We ran rev-vdW-DF2 on ordered W0.25Mo0.75Se0.5Te1.5 (space group P3m1, #156) (+1.5% biaxial strain in the (0001) plane) and found that its strain normal to the (0001) plane is -0.726 %.
We ran GGA-PBE on ScAlO3 (space group R32) (-1% biaxial strain in the (0001) plane) and found that its strain normal to the (0001) plane is 0.764 %.
We ran GGA-PBE on ordered Ga0.5Al0.5As0.5Sb0.5 (space group R3m, #160) (-1% biaxial strain in the (0001) plane) and found that its strain normal to the (0001) plane is 0.479 %.
We ran GGA-PBEsol on ordered InSb0.25As0.75 (space group P3m1, #156) (+0.8% biaxial strain in the (0001) plane) and found that its strain normal to the (0001) plane is -0.499 %.
We ran GGA-PBE on PbCd5Se6 (space group P3m1) (+1.2% biaxial strain in the (0001) plane) and found that its strain normal to the (0001) plane is -1.053 %.
We ran rev-vdW-DF2 on ordered W0.5Mo0.5Te2 (space group P-6m2, #187) (+1.6% biaxial strain in the (0001) plane) and found that its strain normal to the (0001) plane is -0.824 %.
When HfZrTi2W8 (space group P3m1) (-2.4% biaxial strain in the (0001) plane) is calculated with GGA-PBE, the strain normal to the (0001) plane is 2.279 %.
When β-Ge3N4 (space group P63/m) (+1.5% biaxial strain in the (0001) plane) is calculated with GGA-PBEsol, the strain normal to the (0001) plane is -0.683 %.
We ran GGA-PBEsol on klockmannite CuSe (space group P63/mmc) (-1.6% biaxial strain in the (0001) plane) and found that its strain normal to the (0001) plane is 0.746 %.
When TaHf4C2N3 (space group R-3m, #166) (+1.6% biaxial strain in the (0001) plane) is calculated with GGA-PBEsol, the strain normal to the (0001) plane is -1.217 %.
We ran GGA-PBE on PbSiGe2 (space group P3m1) (+0.75% biaxial strain in the (0001) plane) and found that its strain normal to the (0001) plane is -0.385 %.
When GaAlBAs3 (space group P3m1, #156) (+0.8% biaxial strain in the (0001) plane) is calculated with GGA-PBE, the strain normal to the (0001) plane is -0.315 %.
We ran GGA-PBEsol on Y2Sc3In2N7 (space group R3m) (-0.5% biaxial strain in the (0001) plane) and found that its strain normal to the (0001) plane is 0.275 %.
When MnBi2Se2Te2 (space group R3m, #160) (+1% biaxial strain in the (0001) plane) is calculated with rev-vdW-DF2, the strain normal to the (0001) plane is -1.079 %.
When PbSi4C5 (space group R3m, #160) (-3.6% biaxial strain in the (0001) plane) is calculated with GGA-PBE, the strain normal to the (0001) plane is 0.915 %.
When ordered In0.25Ga0.75Te (space group P3m1, #156) (+1% biaxial strain in the (0001) plane) is calculated with PBE+D3(BJ), the strain normal to the (0001) plane is -0.583 %.